{"formula": "W4Mo3", "sg": "Fmmm", "xc": "PET-OMat-S (machine-learned potential)", "bulk modulus [GPa]": 274}
{"formula": "MgZn3O4", "sg": "P3m1", "case": "+1% equibiaxial strain in (0001)", "xc": "PBE", "lattice constant a [Å]": 3.326, "lattice constant c [Å]": 10.42, "density [g/cm³]": 4.734, "mean distance to the nearest neighbour [Å]": 2.007, "shortest distance from Mg to its first shell of neighbours [Å]": 1.996, "longest distance from Mg to its first shell of neighbours [Å]": 2.004}